Formula & Space group & System & Theory & Remark & Result \\
\hline
In$_{2}$Al$_{4}$P$_{5}$As & P3m1 & - & r2SCAN+rVV10 & - & E$_{form}$ -0.56 eV atom⁻¹ \\
ScGeSbTe$_{4}$ & Cm & - & rev-vdW-DF2 & - & V/N 29.8 Å³/atom \\
Sc$_{2}$Ta$_{5}$VRu$_{8}$ & I4/mmm & - & PET-OMat-S (machine-learned potential) & - & bulk modulus K 217 GPa \\
Mg$_{6}$In$_{2}$Ga & P$\bar{6}$2m & - & PET-OMat-S (machine-learned potential) & - & elastic stiffness c44 15.09 GPa; Poisson's ratio (Voigt–Reuss–Hill average) 0.310; longitudinal sound velocity v$_{l}$ (polycrystalline) 4.253 km/s; transverse wave speed c$_{T}$ in a polycrystalline solid 2.231 km/s; θ$_{D}$ from the mean sound velocity 264.4 K \\
ordered Hf$_{0.5}$Zr$_{0.5}$Al$_{2}$ & F$\bar{4}$3m & niobium substitutional on zirconium, 1 in every 4 substituted & HSE06 hybrid DFT & - & energy of substitution 0.82 eV \\
Cs3GaF6 & R-3 & (11-20) surface, 13.4 Å film & HISS+SOC & - & calculated E$_{gap}$ 7.90 eV \\
HfSeTe & C2/m & phosphorus substitutional on selenium, 1 in every 12 substituted & r2SCAN+D3(BJ) & - & lattice constant a 14.52 Å; lattice parameter b 3.841 Å; length of lattice vector c 6.680 Å; average distance from the dopant site to its 3 nearest neighbors 2.507 Å; ΔV$_{atom}$/V$_{atom}$ -1.024 % \\
In$_{2}$Ga$_{4}$BP$_{7}$ & Cm & lead substitutional on indium (site 2 of 2), 1 in every 4 substituted & SCAN+rVV10 & doubtful: it includes the strain energy of another functional's geometry & energy of substitution 1.98 eV \\
Na$_{6}$OTe$_{2}$ & P$\bar{3}$m1 & - & r2SCAN meta-GGA & doubtful & hole effective mass m$_{h}$* harmonically averaged over directions 1.063 m_e \\
Ga$_{3}$Al$_{2}$P$_{4}$Sb & Imm2 & (010) slab, 4.0 Å thick film & HISS & - & conduction band minimum below the vacuum level 3.42 eV \\
Zn$_{2}$NBr & Pna2$_{1}$ & (100) slab, 12.4 Å thick film & vdW-DF-cx & - & conduction band minimum below the vacuum level 3.97 eV \\
La$_{2}$Pd$_{6}$B & P$\bar{3}$m1 & neutral palladium antisite on the lanthanum site, 27-atom supercell, referenced to the pure elements & vdW-DF-cx & doubtful: it includes the strain energy of another functional's geometry & E$_{f}$ 3.08 eV \\
WSTe & R3m & sheet, 1 layer & r2SCAN+D3(BJ) & - & hole effective mass m$_{h}$* harmonically averaged over directions 3.166 m_e \\
In3Ga3Se8 & R-3m & S substituting for Se (next to 2 Ga and 2 In), 1 in 16 & r2SCAN+D3(BJ)-ATM+SOC & doubtful: it includes the strain energy of another functional's geometry & energy of substitution -0.22 eV \\
BaAu$_{2}$GaSi & P4/nmm & neutral gallium monovacancy, 30-atom supercell, referenced to the pure elements & OFR2 & doubtful: it includes the strain energy of another functional's geometry & E$_{f}$ 1.10 eV \\
GaAl6N7 & Imm2 & Si substituting for Al (site 3 of 3), 8.33% Si & TASK & doubtful: the moment doesn't fit the electron count, so bands are partly filled on this k-mesh & total spin moment m$_{s}$ of the cell 0.592 μB; largest atomic spin magnetic moment 0.032 μB \\
Nb6WCN6 & P3m1 & substitutional tantalum on the niobium site (TaNb) (site 2 of 6), 16.7% Ta doping & MS0 & - & density of states N(E) averaged over approximately E$_{F}$ ± 0.4 eV 0.133 states/eV per atom \\
Ca$_{2}$Ir$_{4}$InGe$_{3}$ & C222 & platinum substitutional on iridium (site 1 of 3), 1 in every 12 substituted & DFT (PBEsol) & - & energy of substitution -0.33 eV \\
ScPdAuZn & F$\bar{4}$3m & neutral palladium antisite on the zinc site, 32-atom supercell, referenced to the pure elements & HSE06 hybrid DFT & doubtful: it includes the strain energy of another functional's geometry & E$_{f}$ -0.24 eV \\
Sr$_{2}$ZnO$_{2}$I$_{2}$ & I4/mmm & 2D sheet, 2 monolayers & r2SCAN+D3(BJ) & - & m$_{e}$* 0.39 m_e \\
CdHg4SeSTe3 & Pm & - & r2SCAN meta-GGA & - & E$_{form}$ -0.25 eV atom⁻¹ \\
SnGe$_{2}$ & Cmcm & - & HSE06 hybrid DFT & - & calculated E$_{gap}$ 0.00 eV \\
Mg$_{2}$La$_{8}$In & C2/m & (001) slab, 7.6 Å thick film & r2SCAN meta-GGA & - & average nearest-neighbour interatomic distance 3.216 Å; distance between the top and bottom atomic planes of the slab 6.374 Å; closest atom–atom distance 3.058 Å \\
ZrCoSi & Pnma & (100) slab, 16.0 Å thick film & HSE06 hybrid DFT & - & density of states N(E) averaged over approximately E$_{F}$ ± 0.2 eV 0.438 states/eV per atom \\
K2VBr6 & Fm-3m & (111) surface, 5.9 Å film & r2SCAN+D3(BJ)-ATM & - & magnetic moment 0.11 Bohr magnetons per atom \\
Y2Au2Bi & P4/mbm & (100) surface, 7.9 Å film & optB88-vdW & - & work function 4.07 eV \\
MgZr$_{2}$Ir$_{3}$ & P4/mmm & (101) slab, 12.4 Å thick film & HSE06 hybrid DFT & - & density of states N(E) averaged over approximately E$_{F}$ ± 0.2 eV 0.360 states/eV per atom \\
Sn$_{4}$Ge$_{2}$STe$_{5}$ & P3m1 & antimony substitutional on tellurium (site 5 of 5), 1 in every 20 substituted & DFT-LDA & - & energy of substitution 0.46 eV \\
HfNi$_{2}$As$_{2}$ & P$\bar{3}$m1 & - & DFT (PBEsol) & without LO-TO splitting & highest Γ-point phonon frequency 294 cm⁻¹ \\
Ga$_{2}$AlB$_{5}$N$_{8}$ & Pm & neutral nitrogen monovacancy (site 5 of 8), 32-atom simulation cell & r2SCAN meta-GGA & doubtful & total spin moment m$_{s}$ of the cell 0.125 μB; largest atomic spin magnetic moment 0.036 μB \\
W3Se4STe & Cm & - & PET-OMat-S+D3(BJ) (machine-learned potential) & - & E$_{form}$ -0.53 eV atom⁻¹ \\
tin(II) monofluorophosphate & P2$_{1}$/c & 2D sheet, 2 monolayers & HSE06 hybrid DFT & - & calculated min. direct gap 4.728 eV \\